{"compound": "amorphous HfO2 with 6.7 OH per nm²", "system": "reaction SiMe3(NEt2) → SiMe3* + NEt2* (with one of the surface's OH pulled off it and onto the Si, so that the unit has no bond to the surface; SiMe3(NEt2) = (diethylamino)trimethylsilane), 1.19 nm² cell", "method": "r2SCAN+rVV10", "remark": "one patch of a glass that a learned potential made", "Si-O distance at the transition state (a bond that the reaction forms) [Å]": 1.76, "N-Hf distance at the transition state (a bond that the reaction forms) [Å]": 2.29, "Si-N distance at the transition state (a bond that the reaction breaks) [Å]": 2.47, "lower bound on the transition state's imaginary frequency [cm-1]": 108}